Calculated properties

[HSE06+BSE] zircon lutetium vanadate (remark: doubtful): binding energy E_bind of the lowest momentum-direct exciton = 1.056 eV, real part of the complex refractive index at 589 nm with excitonic effects = 2.199
[MACE-MPA-0 (machine-learned potential)] rhombohedral GdOH (R-3m, No. 166): G_Hill = 56.23 GPa, isotropic Young's modulus in the Voigt–Reuss–Hill (VRH) scheme = 144.3 GPa, c11 = 183.7 GPa, c12 = 76.70 GPa, c13 = 71.09 GPa, c33 = 191.1 GPa